Computed values

We ran r2SCAN, calibrated on rhombohedral LaFeO3 (element: Fe) and found that its ⁵⁷Fe isomer shift is 0.47 mm/s. We ran r2SCAN, calibrated on orthorhombic MnFe2SiN4 (space group P222_1, no. 17) (element: Fe) and found that its ⁵⁷Fe isomer shift is 0.30 mm/s. When trigonal radium iron oxide (RaFeO3) (space group P-3m1, no. 164) (element: Fe) is calculated with r2SCAN, calibrated, the ⁵⁷Fe isomer shift is 0.08 mm/s. We ran r2SCAN, calibrated on orthorhombic MgFeSiO4 (space group Imma, no. 74) (element: Fe) and found that its ⁵⁷Fe isomer shift is 1.01 mm/s.